Sc2CuAgO4 [C2/m], at 3 GPa | HSE06 hybrid DFT | theoretical energy band gap 3.7 eV
alpha-NbO₂ [#88], +1% (001) biaxial strain, out-of-plane dimension fixed | DSH | theoretical energy band gap 1.5 eV [observed: unstrained NbO2 (I41/a): band gap = 0.88 eV]
Nb₂Ru₅Ir [#47] | SG4 | theoretical energy band gap 0.0 eV
Y₃Te₂Se₂ [#12] | r2SCAN+rVV10 | theoretical energy band gap 0.0 eV
InGaAl₂O₆ [#8] | HSE06 hybrid DFT | theoretical energy band gap 4.3 eV
LaScAl₂O₆ [#164], under uniaxial strain of +1.5% in the [112̄0] direction, other dimensions fixed | optB88-vdW | theoretical energy band gap 3.4 eV
Sr₃N₂ [#12], under uniaxial strain of +3% in the [100] direction, other dimensions fixed | HSE06 hybrid DFT | theoretical energy band gap 1.3 eV
NiAl₇ [#139] | HSE06 hybrid DFT | theoretical energy band gap 0.0 eV
KRuF₂Cl₂ [#123] | r2SCAN meta-GGA | theoretical energy band gap 0.0 eV
InNbO4 [P2/c], +1.6% uniaxial strain along [100] | r2SCAN-L | theoretical energy band gap 3.4 eV
Mg₃BeZn₂S₆ [#8] | GW (G0W0@r2SCAN) | theoretical energy band gap 4.8 eV
Rb₂Al₂PbSn [#99] | rSCAN | theoretical energy band gap 0.0 eV